Task: estimate the r2SCAN meta-GGA result for HfC (hafnium monocarbide) in Fm-3m (in tension along [111], other stresses relaxed) (remark: past the first instability in r2SCAN).
Answer: separation of the hafnium–carbon neighbours most extended by the load at 17.5% applied tensile strain 2.430 Å, separation of the hafnium–carbon neighbours most extended by the load at 20% applied tensile strain 2.448 Å, separation of the hafnium–carbon neighbours most extended by the load at 22.5% applied tensile strain 2.465 Å, separation of the hafnium–carbon neighbours most extended by the load at 25% applied tensile strain 2.484 Å, separation of the hafnium–carbon neighbours most extended by the load at 27.5% applied tensile strain 2.503 Å and separation of the hafnium–carbon neighbours most extended by the load at 30% applied tensile strain 2.523 Å